First-principles data

Calculations on orthorhombic TiNiPd2 intermetallic [F222] with EAM (force field) yield a highest zone-center phonon frequency of the computed cell of 275.0 cm^-1 and an E_mix (ref. TiPd3 and TiNi3, both I4/mmm) of 31.21 meV per atom.